First-principles data

## [Mn(OH)3(H2O)3]⁰(aq), OC-6 geometry, quintet
B3LYP-D4/C-PCM with 12 explicit outer waters results
mean Mn–O(hydroxo) distance: 1.898 Å
average Mn–Ow bond distance: 2.269 Å
mean number of H-bonds donated by the solute to the outer waters: 9
mean number of H-bonds accepted by the solute from the outer waters: 5.5